MgZnO2 (space group P3m1), +2% biaxial strain in the (10-10) plane, other dimensions held | DFT (PBE) | lowest optical phonon frequency at Γ (imaginary shown as negative): 129.6 cm⁻¹ | direction-averaged optical dielectric constant: 3.836 | n_∞ (orientational average): 1.958
W3Mo3PtAg (space group Pmmm) | DFT (PBEsol) | lowest optical phonon frequency at Γ (imaginary shown as negative): 111.3 cm⁻¹
cubic Au2Na (space group Fd-3m) | vdW-DF-cx | lowest optical phonon frequency at Γ (imaginary shown as negative): 49.69 cm⁻¹
orthorhombic ZrCa2GeO6 (space group Amm2) | DFT (PBEsol) | lowest optical phonon frequency at Γ (imaginary shown as negative): 56.73 cm⁻¹
CdSc2S4 (space group Fd-3m) | DFT (PBEsol) | lowest optical phonon frequency at Γ (imaginary shown as negative): 82.39 cm⁻¹ | Δn (n_e − n_o): 0.000
orthorhombic ordered W0.5Mo0.5 (space group Cmmm), +1.6% [001] uniaxial strain | DFT (PBE) | lowest optical phonon frequency at Γ (imaginary shown as negative): 132.3 cm⁻¹
SrPbHf2O6 (space group Pmm2) | MACE-MPA-0 (machine-learned potential) | lowest optical phonon frequency at Γ (imaginary shown as negative): -102.0 cm⁻¹
trigonal ZnCd2MgS4 (space group P3m1) | PET-OMAD-S (machine-learned potential) | lowest optical phonon frequency at Γ (imaginary shown as negative): 35.50 cm⁻¹